At the r2SCAN level, the (100) surface of MgMoO4 in P-1 shows a γ_surf of 0.42 J m-2. According to r2SCAN, the (110) surface of La3Mo2N6 in I4/mmm has a γ_surf of 1.20 J m-2. According to r²SCAN+rVV10, a RhZnSb(111) slab in Fm-3m has a γ_surf of 1.17 J m-2. At the r²SCAN+rVV10 level, chalcopyrite LiInTe2 in I-42d shows a magnetization M of 0.00 μ_B/atom.